Computed values

Task: estimate the DFT (r2SCAN) result for a Zn atom (bonded to 4 O; 2.47 Å from the defect) at interstitial H (charge +1; as a hydroxyl; nearest metals Zn at 2.3 Å, Zn at 2.3 Å, Zn at 2.5 Å, Zn at 2.5 Å and In at 2.6 Å) in a-In-Zn-O (cation ratio In:Zn = 1:3) (remark: such values missed their lab check; a learned potential made the glass).
Answer: quadrupole coupling C_Q of ⁶⁷Zn 15.5 MHz and field-gradient asymmetry η 0.81

Q: What does LAK on r2SCAN geometries give for a Ga atom (bonded to 4 O at 1.80 to 1.89 Å) in amorphous indium gallium zinc oxide with an atomic ratio of In:Ga:Zn = 1:1:4 (pristine, quenched model 3) (remark: such values missed their lab check; a learned potential made the glass)?
A: The quadrupole coupling C_Q of ⁷¹Ga is 10.6 MHz.

Q: What does harmonic transition-state theory on RPBE//rev-vdW-DF2 give for the reaction IrCl(CO)3* + Zn* → Ir(CO)3* + ZnCl* on Ir(111)?
A: The log10 of the backward rate constant in s⁻¹ (300 °C, per site at unit coverages) is 2.4.

Task: estimate the hybrid DFT (HSE06) result for the vacancy complexed with B on a lattice site in Si (charge 0, spin 1/2, about Cs symmetry, nucleus: Si with 4 Si at 2.36 Å, 3.81 Å from the atom with the most spin).
Answer: net spin on the atom (in its Voronoi cell) 0.035 electrons, net s spin on the atom (in its PAW sphere) 0.003 electrons, net p spin on the atom (in its PAW sphere) 0.013 electrons and net d spin on the atom (in its PAW sphere) 0.001 electrons

Q: What does ωB97M-V/C-PCM//B3LYP-D4 with no outer waters give for the aqueous-phase conversion of [AsO2(OH)2]⁻ to [As(C4H3O6)(OH)3]⁻ by C4H6O6 with release of H2O (ligand, in any protonation state: L-tartrate) (remark: not checked against measurements, and ωB97M-V/SMD's mean absolute error on binding constants is 8.1 log units)?
A: The log10 of the equilibrium constant at 25 °C is 8.8.

Task: estimate the PBEsol (partly with r2SCAN force constants) + T-matrix and Boltzmann transport result for Ti on Si's site in 3C-SiC (F-43m) (neutral, 1e20 defects/cm³, 300 K, relaxation-time approximation) (remark: the same calculation in r2SCAN missed its lab check; may not be converged in the phonon mesh; from a small supercell, whose images affect the defect strongly).
Answer: phonon frequency (below which 50% of the heat is carried) 3.4 THz and phonon mean free path (below which 50% of the heat is carried) 850 nm

Q: What does DFT (r2SCAN) give for an O atom (bonded to 2 In and 1 Ga at 1.82 to 2.11 Å) in amorphous indium gallium zinc oxide with an atomic ratio of In:Ga:Zn = 2:1:2 (pristine, quenched model 2) (remark: such values missed their lab check; a learned potential made the glass)?
A: The quadrupole coupling C_Q of ¹⁷O is 5.03 MHz and the field-gradient asymmetry η is 0.13.

Task: estimate the transition-state theory on optB88-vdW//r2SCAN+rVV10 result for the reaction [CH3O3S]* + MoCl5 → Cl* + [CH3O3S]MoCl4 at a full inhibitor layer of methanesulfonic acid (bound by MeSO3H + OH* → CH3SO3* + H2O; 3.6 per nm²) on a-Al2O3 with an OH site density of 7.2 sites/nm² (10 Pa gas pressure, 1.11 nm² cell) (remark: not checked against measurements; from a constrained structure, not a true saddle; in the adsorbed product the ligand only bridges to the surface; one patch of a glass that a learned potential made; the slab has a lower form; the true top may be higher; with estimated vibrations).
Answer: log10 of the net rate per site in s⁻¹, ignoring competing reactions (250 °C) -3.9, log10 of the net rate per site in s⁻¹, ignoring competing reactions (400 °C) -3.6 and log10 of the net rate per site in s⁻¹, ignoring competing reactions (550 °C) -3.3

Task: estimate the r2SCAN with HSE06 band edges result for Y on Hf's site in HfZrO4 (Cmmm) (with the pure elements as reservoirs) (remark: not checked against measurements).
Answer: formation energy with Fermi level in mid gap 0.86 eV and most stable charge with Fermi level in mid gap -1 e

Task: estimate the DFT (r2SCAN) result for H at an interstitial site complexed with a Fe substitutional on Ga in GaN (charge 0, Cs symmetry, local vibrational mode: the 2nd highest of 4, a bend or wag of H across its bond to N).
Answer: isotope shift of the harmonic wavenumber (¹⁵N in place of ¹⁴N at an N 1.03 Å from the defect's H) -3.1 cm-1

Task: estimate the r2SCAN+rVV10 result for MoO2Cl2 adsorbed on a full inhibitor layer of butylphosphonic acid (bound by BuPO3H2 + OH* → PC4H10O3* + H2O; 4.5 per nm²) on hydroxylated monoclinic ZrO2(-111) with 4.5 bridging OH nm⁻² (supercell area of 1.33 nm²) (remark: the reference layer relaxed to a lower form).
Answer: shortest distance from the molecule's Mo to an inhibitor's H 2.99 Å, height of the precursor's Mo above the undisturbed layer's top heavy atom 0.2 Å and net Bader charge of the adsorbed molecule -0.01 e

Q: What does PBEsol (partly with r2SCAN force constants) + T-matrix and Boltzmann transport give for Zr on a lattice site in Ge (charge q = 0, with off-site relaxation of Zr) (remark: the same calculation in r2SCAN missed its lab check; from a small supercell, whose images affect the defect strongly; the host's gap nearly or wholly closes in this functional)?
A: The threshold defect concentration (lowering the lattice thermal conductivity at 300 K by 10%) is 5.5e+18 cm⁻³ and the threshold defect concentration (lowering the lattice thermal conductivity at 300 K by 50%) is 9.5e+19 cm⁻³.